1. cubic diamond (C), pair made of a substitutional N atom and a substitutional Si atom, charge 0, spin 1/2, about Cs symmetry, nucleus: C with 4 C at 1.49 to 1.55 Å, 1.49 Å from the atom with the most spin: hybrid DFT (HSE06) ¹³C Fermi contact term a -18.3 MHz, dipolar ¹³C hyperfine coupling constant T (A∥ = a_iso + 2T) 0.80 MHz, Voronoi spin population of the atom -0.006 electrons, s-orbital spin population in the atom's PAW sphere -0.003 electrons, p-orbital spin population in the atom's PAW sphere -0.016 electrons
2. 4H-SiC, pair made of a B-on-C substitution and F in an interstitial position, 4H polytype, charge -1, spin 1/2, on the quasi-cubic site of C, about Cs symmetry, nucleus: C with 4 Si at 1.87 to 1.89 Å, 3.02 Å from the atom with the most spin, mean of 2 alike: PBEsol on HSE06 geometries (remark: this charge is never the stable one) ¹³C Fermi contact term a 9.92 MHz, dipolar ¹³C hyperfine coupling constant T (A∥ = a_iso + 2T) 3.57 MHz, Voronoi spin population of the atom 0.033 electrons